Calculated properties

Task: estimate the TASK on r²SCAN geometries result for Si3Ge (P-4m2) with As on 1.56% of the Ge sites (1.9×10²⁰ cm⁻³) (ordered alloy, periodic array of neutral dopants, at the undoped r2SCAN lattice, no spin-orbit coupling) (remark: not checked against measurements).
Answer: band velocity relative to the undoped band's (corrected for the array's band folding, at the Fermi surface) 1, spectral weight kept by the unfolded band (at the Fermi surface) 89 %, share of the band on As (at the Fermi surface) 2.7 % and share of the band on the replaced atom before doping (at the Fermi surface) 0.6 %

Q: What does CCSD(T)//ωB97X-D3(BJ) give for the gas-phase dissociation SnMe3(vinyl) → SnMe2(vinyl) + CH3 (remark: not checked against measurements)?
A: The bond dissociation energy at 0 K is 2.99 eV.

Q: What does transition-state theory on r²SCAN+rVV10 give for the reaction EtSH → C2H5S* + H* (by C-H scission; EtSH = ethanethiol) on W(110) (clean surface) (1.13 nm² supercell, gas pressure 10 Pa) (remark: this method missed its lab check on sticking probabilities; with estimated vibrations)?
A: The log10 of the prefactor of the reaction from the adsorbed state in s⁻¹ (250 °C) is 13.4 and the log10 of the rate constant of the reaction from the adsorbed state in s⁻¹ (250 °C) is 7.3.

Task: estimate the ωB97M-V/SMD//B3LYP-D4 result for Ga–Sb bond cleavage in GaCl₂(H₂O)-SbH₂ (a cluster model of GaSb) by OH⁻ in aqueous solution (3 additional explicit water molecules, 1 M etchant, hydrolysis) (remark: this method missed its lab check; includes the metal's uptake of water; the metal may hold too few waters).
Answer: electronic energy of the reactant complex relative to the separated reactants -134.3 kJ/mol, electronic energy of the transition state relative to the separated reactants (Ga-O forms, Ga-Sb breaks and 2 H transfers) 46.8 kJ/mol and electronic energy of the product complex relative to the separated reactants -108.5 kJ/mol

Task: estimate the transition-state theory on r²SCAN+rVV10 (no better than guessing on published processes) result for the initial uptake of tetrakis(dimethylamido)hafnium after the inhibitor aniline (100 Pa; a layer with a one-molecule gap in each cell wherever it stays) on bare W(110) versus amorphous Si2N2O with 1.7 NH2, 3.4 OH and 3.4 NH per nm² (precursor at 10 Pa) (remark: this method missed its lab check on sticking probabilities; first steps on ideal surfaces, not a film's selectivity; one patch of a glass that a learned potential made; the limits are for a further step that takes 1 s or no time; the slab has a lower form; this approach missed its lab check on selectivity; uptake on W(110) may be too high).
Answer: lower limit of log10 of the uptake rate on W(110) over that on Si2N2O (350 °C) 2.0 and upper limit of log10 of the uptake rate on W(110) over that on Si2N2O (350 °C) 3

Task: estimate the transition-state theory on ωB97M-V//r²SCAN+rVV10 result for tricarbonyl(2,3-dimethylbutadiene)ruthenium adsorbed on a full inhibitor layer of bis(dimethylamino)dimethylsilane (bound by SiMe2(NMe2)2 + H* → SiC4H12N* + C2H7N; 2.1 per nm²), less one molecule per cell, on amorphous SiO₂ film surface with an areal OH density of 4.1/nm² (1.45 nm² supercell, gas pressure 10 Pa) (remark: not checked against measurements; one patch of a glass that a learned potential made; the reference layer relaxed to a lower form; the slab has a lower form; with estimated vibrations).
Answer: log10 of the equilibrium fractional coverage by the intact molecule, ignoring reactions (250 °C) -8.0

Task: estimate the ωB97X-D3(BJ) result for gaseous Si(OMe)3(O2CH)⁺ (doublet, cation of: (formato)trimethoxysilane).
Answer: shortest Si-O distance (center to ligand) 1.580 Å, longest Si-O distance (center to ligand) 2.842 Å, smallest O-Si-O angle 47 degrees and largest O-Si-O angle 138 degrees

Q: What does HISS give for interstitial O in amorphous In-Ga-Zn oxide (In:Ga:Zn = 1:2:1) (at a site where it rests at charge 0 as a peroxide ion, with O bonded to Zn at 2.03 Å, In at 2.17 Å, and O bonded to In at 2.18 Å, In at 2.25 Å, In at 2.52 Å, Fermi level at the conduction band minimum, against ½O2) (remark: a learned potential made the glass; not checked against measurements, and a related check on crystals missed; a single hole may be bound too weakly; one site in one model)?
A: The formation energy (charge -1) is -1.13 eV.

Task: estimate the r²SCAN-D4//ωB97X-D3(BJ) result for the polar dissociation of an isolated CFI₃ molecule to CFI₂⁺ and I⁻ by electron impact (remark: not checked against measurements).
Answer: thermochemical threshold energy at 0 K 6.30 eV

Q: What does RPBE ΔSCF on r²SCAN+rVV10 geometries give for a Cl atom (in Cl3Si; bonded to Si, and to Al of the surface) of reacted SiCl4 (split into Cl3Si (on Al) and Cl (on Al)) on bare Al(111) slab (at a coverage of 0.91/nm²) (remark: not checked against measurements; other products may be lower)?
A: The core-level Cl 2p3/2 binding-energy shift (relative to Cl bonded to Si in gaseous SiCl4, after adding the adsorbate-free surface's work function) is -3.27 eV.

Task: estimate the DFT-PBEsol result for the symmetric [1-10] tilt grain boundary on the (331) plane in rutile SnO₂ (remark: not checked against measurements; a lower structure may exist).
Answer: work of separation 1.53 J/m²

Task: estimate the r²SCAN+rVV10 result for an S atom (bonded to 4 Mo of the surface) of reacted SOCl2 (split into S (on Mo), O (on Mo) and 2 × Cl (on Mo)) on bare Mo(110) (coverage 0.89 per nm²) (remark: other products may be lower).
Answer: shortest bond length S-Mo (to the surface) 2.39 Å, longest bond length S-Mo (to the surface) 2.76 Å and height above the adsorbate-free surface's top heavy atom 1.7 Å

Q: What does PBEsol (partly with r²SCAN force constants) + T-matrix give for V on Zn's site in ZnInGaO4 (R3m) (ordered model, charge +3) (remark: not checked against measurements; the defect's scattering is probably a little low; a weak resonance can come from the cell's size; the real, disordered material conducts heat much less well)?
A: The resonant phonon-scattering frequency is 2.1 THz.

Task: estimate the PBE0-D3(BJ) result for the gas-phase reaction Hf(SH)4 → Hf(SH)3 + SH (remark: not checked against measurements).
Answer: bond dissociation enthalpy at 298 K 396.3 kJ/mol and reaction entropy at 298 K and 1 bar 168 J/(mol K)

Q: What does harmonic transition-state theory on rev-vdW-DF2 give for SiClF₂* dissociation to SiClF* + F* over the hexagonal MoSi₂(10-11) surface with Si termination (remark: this method missed its lab check on barriers)?
A: The log10 of the forward rate constant in s⁻¹ (200 °C) is 11.8, the log10 of the forward rate constant in s⁻¹ (300 °C) is 11.9, the log10 of the forward rate constant in s⁻¹ (400 °C) is 12.0 and the log10 of the backward rate constant in s⁻¹ (300 °C, per site at unit coverages) is 10.7.

Q: What does DFT (r2SCAN) give for an O atom (bonded to 4 In; 3.60 Å from the defect) at an O vacancy (charge +2; the missing O was bonded to 3 In; nearest metals In at 2.3 Å, In at 2.6 Å, In at 2.6 Å, Zn at 2.9 Å and In at 2.9 Å) in a-InGaZnO (In:Ga:Zn = 5:1:3) (remark: not checked against measurements; a learned potential made the glass; without the cell's charged background, about 0.2 eV higher per unit of positive charge; with the core hole its sign may differ)?
A: The initial-state O 1s binding-energy shift (relative to its element's mean in the defect-free film) is 0.17 eV and the initial-state O 1s binding-energy shift (relative to the same atom without the defect) is 0.11 eV.

Task: estimate the transition-state theory on PBE0-D3(BJ) result for the gas-phase reaction WOF4 + NH3 → WOF3(NH2) + HF (remark: not checked against measurements; the barrier from the reactants' complex may be much higher).
Answer: log10 of the rate per molecule in s⁻¹ under 100 Pa of the co-reactant (200 °C) -5.5, log10 of the rate per molecule in s⁻¹ under 100 Pa of the co-reactant (300 °C) -4.1 and log10 of the rate per molecule in s⁻¹ under 100 Pa of the co-reactant (400 °C) -3.0

Q: What does r²SCAN-D4/SMD//B3LYP-D4 with no outer waters give for the aqueous conversion of [Ga(C3H3O4)(H2O)5]²⁺ (octahedral, singlet, ligand bound by 1 carboxyl O, protonated at carboxyl O) to [Ga(C3H3O4)(H2O)4]²⁺ (octahedral, singlet, ligand bound by 2 carboxyl O, protonated at carboxyl O) (balanced by liquid water; ligand, in any protonation state: malonate) (remark: not checked against measurements)?
A: The standard Gibbs energy change at 25 °C is 8.7 kJ/mol.

Q: What does DFT (r2SCAN) give for the S_Si defect in diamond cubic silicon (charge state +2)?
A: The displacement of S from the lattice site is 0.01 Å.

Task: estimate the PBEsol ΔSCF on r²SCAN+rVV10 geometries result for a surface Cu atom (bonded to 9 Cu, and to F of the adsorbate; level with the adsorbate-free surface's top heavy atom; one of 6 alike) beside reacted SF6 (split into F3S (with no bond to the surface) and 3 × F (on Cu)) on bare Cu(111) slab (at a coverage of 1.14/nm²) (remark: its lab check passed, but had no case like this; other products may be lower).
Answer: core-level Cu 2p3/2 binding energy (from the Fermi level, calibrated to one measured line) 932.41 eV and core-level Cu 2p3/2 binding-energy shift (relative to the substrate's own line) -0.40 eV

Task: estimate the r²SCAN+rVV10 result for amorphous Si3N4 with 4.3 F and 4.3 NH per nm² (remark: one small patch, and a learned potential made the glass; the surface is metastable, as it has a lower form; a thin slab's edges, which may be those of its other face).
Answer: valence band maximum relative to the vacuum level -6.22 eV and conduction band minimum relative to the vacuum level -2.17 eV

Q: What does DFT (r2SCAN) give for P on Al's site in wurtzite AlN (P63mc)?
A: The Bader charge of the P atom (defect charge +2) is 3.47 e, the Bader charge of the P atom (defect charge 0) is 1.93 e and the Bader charge of the P atom (defect charge -2) is 0.42 e.

Task: estimate the r²SCAN+rVV10//rev-vdW-DF2 result for Ru(Me-amd)(CO) adsorbed on Ru(0001) precovered with 9.8 O per nm² (1.02 nm² cell, Me-amd: N,N'-dimethylacetamidinate) (remark: the same calculation in rev-vdW-DF2 missed its lab check on clean surfaces; it binds differently on the clean surface).
Answer: change in adsorption energy from the clean surface (positive if weaker) 1.51 eV

Task: estimate the HSE06-D3(BJ)//r²SCAN+rVV10 result for the reaction Zr* + F* + Al(CH3)3(g) → Zr(CH3)* + AlF(CH3)2(g) at the added Zr atom (originally bonded to 6 F) on β-ZrF4(100) with one added ZrF4 unit (1.54 nm² cell) (remark: not checked against measurements).
Answer: reaction energy of the ligand's uptake 0.20 eV

Task: estimate the ωB97X-D3(BJ) result for the reactant complex of the gas-phase abstraction Ru(C2H5)Cp(CO)2 + NH2 → Ru(CH3CH)Cp(CO)2 + NH3 (total electron spin 1/2).
Answer: C-H distance (bond that the reaction breaks) 1.10 Å, C-H Mayer bond order (bond that the reaction breaks) 0.93, N-H distance (bond that the reaction forms) 3.06 Å and N-H Mayer bond order (bond that the reaction forms) 0.00

Q: What does rev-vdW-DF2 give for CH₃C(CH)OH* dissociation to CH₃C(CH)O* + H* on Si-terminated RhSi(011), a MnP-type structure indexed with b < a < c?
A: The O-H distance in the transition state (breaking bond) is 1.23 Å, the magnitude of the transition state's imaginary frequency (rigid slab) is 1157 cm-1, the net Bader charge on the adsorbate in the transition state is -0.97 e and the zero-point correction to the forward barrier is -0.16 eV.

Q: What does r²SCAN+rVV10 give for the noncentrosymmetric orthorhombic Pca2₁ polymorph of Hf₀.₅Zr₀.₅O₂ ((001)-oriented film at 0% biaxial strain, single Hf₁₆Zr₁₆O₆₄ special quasirandom structure) (remark: not checked against measurements)?
A: The lattice constant a is 5.250 Å, the lattice constant b is 5.040 Å and the lattice constant c is 5.063 Å.

Task: estimate the r²SCAN-D4//PBE0-D3(BJ) result for the gas-phase reaction AlEt3 + NH3 → AlEt2(NH2) + C2H6 (remark: not checked against measurements; the barrier from the reactants' complex may be much higher).
Answer: activation enthalpy at 298 K (one step, from separated reactants) -8.1 kJ/mol

Q: What does DFT-PBEsol give for an O vacancy in a stack of amorphous Al2O3 between Ru(0001) electrodes (2.1 Å from the electrode's outer plane at interface 1, at a site bonded to 2 Al + 1 Ru, 10.5×10¹³ per cm²) (remark: one site in one model; not checked against measurements)?
A: The formation energy at the electrode's Fermi level (against O2 molecules) is 3.68 eV, the scavenging energy to move this site's O into the electrode (negative if favourable) (between the electrode's inner atoms) is 4.55 eV and the energy to move this site's O to the nearer interface (negative if favourable) is 0.72 eV.

Task: estimate the HSE06+rVV10 on r²SCAN+rVV10 geometries result for single Li atom on suspended single-layer GaS with one V_S in the top face (remark: the same calculation in r2SCAN+rVV10 missed its lab check).
Answer: energy relative to the free atom (at the transition state for passing through) -0.56 eV and energy relative to an adatom on the pristine sheet (at the transition state for passing through) 0.62 eV

Q: What does r²SCAN+rVV10 give for aniline adsorbed on bare MgO(100) (molecularly adsorbed at 0.71 per nm²)?
A: The adsorption energy (negative if bound) is -0.95 eV.

Task: estimate the PBEsol + defect scattering theory result for the Nb_Ta defect in Ta (tantalum metal) (Im-3m, #229) (remark: spin-orbit coupling would change it).
Answer: residual resistivity in the dilute limit 0.150 μΩ cm per at.%